DFT (LDA) gives polar orthorhombic (Pca21) Hf0.5Zr0.5O2 with Sc on 12.5% of the cation sites and compensating vacancies on 3.12% of the O sites (stress-free, one Hf14Zr14Sc4O62 SQS, monodomain, 1 = long axis, 3 = polarization direction with fluorite as the nonpolar reference) (remark: not checked against measurements; the polar phase is strongly distorted) an elastic constant C44 of 67 GPa, an elastic constant C55 of 57 GPa and an elastic constant C66 of 92 GPa.
ωB97M-V//r2SCAN+rVV10 predicts that H2O2 adsorbed on α-cristobalite SiO2(101) with 2.4 OSiMe3 and 2.4 OH per nm² (coverage 0.61 per nm², intact) (remark: not checked against measurements; one of several forms of this termination; at best metastable, as a reacted form is lower in r2SCAN+rVV10) has an adsorption energy (negative if bound) of -0.77 eV.
DFT-r2SCAN predicts that a free-standing (111) slab, 1.07 nm thick, of nickel monoaluminide (Pm-3m) (13 atomic layers, Al-terminated on both sides, ordered O adlayer of 7.1 atoms/nm² on the top surface, T = 300 K, transport along [10-1], projected onto atomic spheres) has a share of the ballistic conductance (layer 6 from the top, Ni) of 17.0 %, a share of the ballistic conductance (layer 7 from the top, Al) of 1.4 %, a share of the ballistic conductance (layer 8 from the top, Ni) of 17.6 %, a share of the ballistic conductance (layer 9 from the top, Al) of 1.3 %, a share of the ballistic conductance (layer 10 from the top, Ni) of 16.5 % and a share of the ballistic conductance (layer 11 from the top, Al) of 1.7 %.
r2SCAN + Landauer transport gives the Σ17 (223)[1-10] symmetric tilt grain boundary in bcc W (remark: this method missed its lab check; may not be converged) a specific resistance of 1.29 fΩ m², a mean electron reflection probability of 51.9 % and a Landauer conductance per area of 0.4036 ×10¹⁵ S/m².
DD-RSH-CAM predicts that Re replacing Mo (Re_{Mo}) in 3R-molybdenum disulfide (R3m) (remark: spin-orbit coupling matters here, and is left out; less sure for a partly filled d or f shell; a less sure level) has a transition level above valence band (+1/0) of 0.98 eV and a transition level below conduction band (+1/0) of 0.41 eV.
transition-state theory on optB88-vdW//r2SCAN+rVV10 predicts that the reaction [C4H9S]* + HfCp2Cl2 → Cl* + [C4H9S]Hf(C5H5)2Cl (HfCp2Cl2 = dichlorobis(cyclopentadienyl)hafnium) at a full inhibitor layer of butanethiol (bound by BuSH + OH* → C4H9S* + H2O; 3.3 per nm²) on a-HfO2 with a surface OH coverage of 6.7 per nm² (at a gas pressure of 10 Pa, in a 1.19 nm² simulation cell) (remark: not checked against measurements; an unconfirmed saddle; one patch of a glass that a learned potential made; with estimated vibrations) has a Arrhenius activation energy of the reaction from the adsorbed state (250 °C) of 0.94 eV, a log10 of the rate constant of the reaction from the adsorbed state in s⁻¹ (250 °C) of 2.4, a log10 of the reverse rate constant in s⁻¹ (250 °C) of 9.3 and a log10 of the reaction probability per collision (250 °C) of -6.7.
DFT-r2SCAN gives a Ga atom (neighbours O at 1.85, 1.88, 1.89 and 2.05 Å; nearest metal Ga at 2.71 Å; 1.48 Å from the defect) at an O vacancy (charge +1; the missing O was bonded to 3 Ga; nearest metals Ga at 1.5 Å, Ga at 1.9 Å, Ga at 2.1 Å, Ga at 3.2 Å and Ga at 3.5 Å) in amorphous oxide of In and Ga in the atomic ratio 1:5 (remark: a learned potential made the glass; this form is never the stable one in HSE06) a net s spin on the atom (in its PAW sphere) of 0.018 electrons, a net p spin on the atom (in its PAW sphere) of 0.023 electrons and a net d spin on the atom (in its PAW sphere) of 0.015 electrons.
r2SCAN+rVV10 gives the reaction N-H* + Hf(MeCp)2Me(OMe) → N-Hf(MeCp)2(OMe)* + CH4 (Hf(MeCp)2Me(OMe) = methoxo(methyl)bis(methylcyclopentadienyl)hafnium) at a full inhibitor layer of butanal (bound by butanal → C4H8O*; 0.9 per nm²) on amorphous Si3N4 with 4.3 NH2 and 4.3 NH per 100 Å² of surface (1.16 nm² surface unit cell) (remark: one patch of a glass that a learned potential made; the slab has a lower form) a reacting H-C distance at the transition state of 1.38 Å, a reacting Hf-N distance at the transition state of 2.33 Å, a reacting N-H distance at the transition state of 1.29 Å and a reacting Hf-C distance at the transition state of 2.66 Å.
r2SCAN+rVV10 gives the reaction C6H13S* + H2 → HexSH + H* at a full inhibitor layer of hexanethiol (bound by HexSH → C6H13S* + ½ H2; 5.7 per nm²) on Ru(0001) (clean surface) (1.57 nm² surface unit cell) (remark: this method missed its lab check on layers' densities and losses; a higher saddle may lie on the way; a lower path may exist) a transition-state energy (relative to the separated reactants) of 0.97 eV and a largest barrier from a minimum on the path itself of 0.91 eV.
DFT-r2SCAN predicts that an O atom (neighbours In at 2.07 Å (which has 4 O), Zn at 2.12 Å (4 O), In at 2.14 Å (5 O), In at 2.18 Å (5 O); 2.53 Å from the defect) at an O vacancy holding one H (charge +1; as H on metal; the missing O was bonded to 1 In, 1 Ga and 1 Zn; nearest metals Ga at 1.7 Å, Zn at 2.0 Å, In at 2.3 Å, Ga at 2.8 Å and Ga at 3.3 Å) in low-density a-InGaZnO4 model with ρ = 5.53 g·cm⁻³ (remark: not checked against measurements; a learned potential made the glass; includes a lasting rearrangement of the glass; without the cell's charged background, about 0.2 eV higher per unit of positive charge; with the core hole its sign may differ) has an initial-state O 1s binding-energy shift (relative to its element's mean in the defect-free film) of 0.68 eV and an initial-state O 1s binding-energy shift (relative to the same atom without the defect) of 0.63 eV.
ωB97M-V/C-PCM//B3LYP-D4 gives the aqueous cleavage of the Zn-O bond of Zn(OH)(H2O)2-OZn(OH)(H2O)2 (a cluster model of an oxide of In, Ga, Zn or Sn, such as IGZO or ITO) by NH2OH (by its O) (1 M etchant, 3 more waters treated explicitly, bond from the metal to the incoming group forms first) (remark: this method missed its lab check; includes the metal's uptake of water; the metal may hold too few waters; forms with a further bridge, which can be much lower, were left out) a Gibbs energy of the reactant complex relative to the separated reactants (25 °C) of -18.8 kJ/mol, a Gibbs energy of the first transition state relative to the separated reactants (Zn-O forms, 25 °C) of 12.3 kJ/mol, a Gibbs energy of the intermediate relative to the separated reactants (with the bond whole and a new group other than water on the metal, 25 °C) of -14.6 kJ/mol, a Gibbs energy of the second transition state relative to the separated reactants (Zn-O breaks, 25 °C) of 19.5 kJ/mol and a Gibbs energy of the product complex relative to the separated reactants (25 °C) of 17.4 kJ/mol.
LAK on r2SCAN geometries predicts that an In atom (bonded to 5 O; to 6 O without the defect; 2.52 Å from the defect) at an O vacancy (charge +2; the missing O was bonded to 3 In; nearest metals In at 2.5 Å, In at 2.7 Å, In at 2.8 Å, In at 2.9 Å and In at 3.6 Å) in amorphous In2O3 (remark: such values missed their lab check, which had only other elements; a learned potential made the glass) has a quadrupole coupling C_Q of ¹¹⁵In of 260 MHz.
DFT-HSE06 gives the vacancy–P complex (V_{C}–P_{Si}) in β-silicon carbide (global-minimum configuration found for each charge state) (remark: it may have changed its form; not checked against measurements) a change in formation energy at -2% biaxial strain in the (001) plane in the most favourable orientation (charge +1, Fermi level at the valence band top) of -254 meV.
r2SCAN+rVV10 + spin-orbit coupling predicts that cobalt on the nitrogen site in freestanding monolayer h-BN (remark: such values missed their lab check) has a transition level above valence band (+1/0) of 0.50 eV, a transition level relative to the vacuum level (+1/0) of -5.54 eV, a transition level above valence band (0/-1) of 4.25 eV and a transition level relative to the vacuum level (0/-1) of -1.79 eV.
r2SCAN+rVV10//rev-vdW-DF2 gives the elementary step AlHF* + * → AlF* + H* on Mo(110) (remark: the same calculation in rev-vdW-DF2 missed its lab check) an activation barrier from the adsorbed reactant of 0.05 eV.
r2SCAN+rVV10 gives the reaction Si-O + HCl → Si-Cl + H-O of one molecule with one Si-O bond in a-SiO2 with OH:Si = 1:6 (Si36O75H6 cell) (at a typical Si–O–Si linkage of 132°, breaking bond 1.64 Å, target Si bonded to 4 O, leaving O to 2 Si) (remark: barely checked against measurements; the glass is a bond-switching model; probably about 0.2 eV too low, to judge by coupled cluster on molecules; the highest of 2 saddles) an activation barrier (from the molecule's lowest state beside the bond) of 1.90 eV.
rev-vdW-DF2//r2SCAN+rVV10 gives tricarbonyl(trimethylenemethane)ruthenium adsorbed on AlN(0001) with 3/4 ML NH2 and 1/4 ML NH3 on the top-layer Al atoms (1.00 nm² surface unit cell) (remark: not checked against measurements; the polar slab has an unscreened field) a molecular adsorption energy (negative if bound) of -0.44 eV.
r2SCAN ΔSCF on r2SCAN+rVV10 geometries predicts that a C atom (bonded to 3 H and N; one of 2 alike) of intact adsorbed HNMe2 on bare Cu(111) slab (1.14 nm⁻² coverage) (remark: not checked against measurements) has a core-level C 1s binding-energy shift (relative to C bonded to 3 H and N in gaseous HNMe2, after adding the adsorbate-free surface's work function) of -0.73 eV, an initial-state part of the C 1s shift (relative to C bonded to 3 H and N in gaseous HNMe2, after adding the adsorbate-free surface's work function) of 1.62 eV and a final-state (screening) part of the C 1s shift (relative to C bonded to 3 H and N in gaseous HNMe2, after adding the adsorbate-free surface's work function) of -2.35 eV.
rev-vdW-DF2 gives Hf2Al (I4/mcm) (remark: not checked against measurements) a harmonic free energy of formation at 200 °C of -0.243 eV/atom, a harmonic free energy of formation at 300 °C of -0.240 eV/atom and a harmonic free energy of formation at 400 °C of -0.237 eV/atom.
DFT-r2SCAN gives a Zn atom (bonded to 5 O; 3.65 Å from the defect) at an O vacancy holding one H (charge +1; as H on metal; the missing O was bonded to 3 In and 1 Ga; nearest metals Ga at 2.1 Å, In at 2.2 Å, In at 2.3 Å, In at 2.6 Å and Zn at 3.6 Å) in amorphous mixed oxide of indium, gallium and zinc in the atomic proportions 3:2:1 (remark: such values missed their lab check; a learned potential made the glass) a quadrupole coupling C_Q of ⁶⁷Zn of 24.7 MHz and a field-gradient asymmetry η of 0.31.
RPBE//rev-vdW-DF2 gives the reaction HiPr-amd* → iPr-amd* + H* on Al-terminated θ-CuAl2(001) (HiPr-amd: N,N'-diisopropylacetamidine, iPr-amd: N,N'-diisopropylacetamidinate) an activation barrier from the adsorbed reactant of 1.23 eV and an energy of the transition state relative to the gas-phase reactant of 1.22 eV.
CCSD(T)//ωB97X-D3(BJ) gives electron-impact cracking of GeHBr3 gas to GeHBr2⁺ + Br + 2e⁻ (remark: not checked against measurements) a thermochemical threshold energy at 0 K of 11.19 eV.
PBEsol on r2SCAN+rVV10 geometries gives a free-standing (100) slab of antipolar orthorhombic (Pbca) Hf0.5Zr0.5O2 with 6 cation layers (alternating Hf/Zr planes, NH replacing O at a coverage of 2 per 27 Å² per side, indexed to a 10.0 × 5.2 × 5.1 Å cell) (remark: not checked against measurements; sensitive to the arrangement of H) a magnitude of the difference between its faces' vacuum levels of 0.00 eV.
rev-vdW-DF2 on r2SCAN+rVV10 geometries predicts that a single Pt adatom on suspended graphene with a Stone–Wales (55-77) defect (remark: the same calculation in r2SCAN+rVV10 missed its lab check) has a binding energy (at its deepest site, against the free atom, positive if bound) of 2.51 eV, an energy relative to the free atom (at the transition state for passing through) of 1.59 eV, an energy relative to an adatom on the pristine sheet (at its deepest site) of -0.66 eV and an energy relative to an adatom on the pristine sheet (at the transition state for passing through) of 3.45 eV.
rev-vdW-DF2 predicts that I-adatom-covered hexagonal MoSi2(10-11) (Si-terminated) (1.07 nm² surface supercell) (remark: not checked against measurements; the surface itself rearranges) has a mean formation energy per adsorbate (0.9 per nm², against I2(g)) of -1.57 eV, a mean formation energy per adsorbate (1.9 per nm², against I2(g)) of -1.47 eV, a mean formation energy per adsorbate (2.8 per nm², against I2(g)) of -1.40 eV, a mean formation energy per adsorbate (3.7 per nm², against I2(g)) of -1.38 eV, a mean formation energy per adsorbate (4.7 per nm², against I2(g)) of -1.33 eV and a mean formation energy per adsorbate (6.6 per nm², against I2(g)) of -1.22 eV.
B2GP-PLYP-D3(BJ)//ωB97X-D3(BJ) gives gaseous PhEt (name: ethylbenzene) a vertical ionization energy of 8.86 eV and an adiabatic ionization energy of 8.67 eV.
LAK on r2SCAN geometries gives an O atom (bonded to 1 In and 2 Zn; 3.82 Å from the defect) at interstitial H (charge -1; as H on metal; nearest metals Zn at 1.7 Å, In at 2.0 Å, Zn at 2.4 Å, Zn at 3.1 Å and Ga at 3.3 Å) in amorphous mixed oxide of indium, gallium and zinc in the atomic proportions 1:1:4 (remark: such values missed their lab check; a learned potential made the glass; usually not the lowest form at this charge) a quadrupole coupling C_Q of ¹⁷O of 4.03 MHz.
harmonic transition-state theory on RPBE//rev-vdW-DF2 predicts that the reaction TiNCl* → TiN* + Cl* on N/Ti-terminated TiN(100) has a log10 of the forward rate constant in s⁻¹ (200 °C) of -0.9, a log10 of the forward rate constant in s⁻¹ (300 °C) of 1.4, a log10 of the forward rate constant in s⁻¹ (400 °C) of 3.1 and a log10 of the backward rate constant in s⁻¹ (300 °C, per site at unit coverages) of 10.7.
DFT-HSE06 gives Sb_Ga point defect in suspended monolayer GaS (remark: such sites, shapes and spins missed their lab check) a net spin moment (charge +2) of 0.0 μB, a distance from the Sb atom to its nearest neighbour, S (charge +2) of 2.41 Å, a Bader charge of the Sb atom (charge +2) of 1.11 e, a net spin moment (charge +1) of 1 μB, a distance from the Sb atom to its nearest neighbour, S (charge +1) of 2.44 Å and a Bader charge of the Sb atom (charge +1) of 0.87 e.
rev-vdW-DF2 predicts that solid Sn2(NEt2)2(Me)4Cl2 (C2/c molecular crystal with 4 formula units in the primitive unit cell) has a mean Sn-Cl bond length of 2.580 Å, a mean Sn-C bond length of 2.156 Å, a mean Sn-N bond length of 2.300 Å, a shortest intermolecular Cl-H contact of 2.71 Å, a shortest intermolecular H-H contact of 2.15 Å and a shortest intermolecular C-H contact of 2.85 Å.
r2SCAN-D4/SMD//B3LYP-D4 predicts that Si–O bond cleavage in SiH2(OSiH3)–OSiH3 (hydrogen silsesquioxane cluster model) by HF with H3O⁺ in aqueous solution (3 additional explicit water molecules, 1 M preassociated etchant, associative pathway) (remark: this method missed its lab check) has a Gibbs energy barrier at 25 °C (largest rise from the reactants or any minimum reached first) of 62.9 kJ/mol and a log10 of the Eyring rate per bond in s⁻¹ (25 °C, 1 mol/L of preassociated etchant) of 1.8.
ωB97M-V//ωB97X-D3(BJ) predicts that the gas-phase ion-pair formation e⁻ + Sn(CH2Ph)Cl3 → Sn(CH2Ph)Cl2⁺ + Cl⁻ + e⁻ (remark: not checked against measurements) has a thermochemical threshold energy at 0 K of 7.59 eV.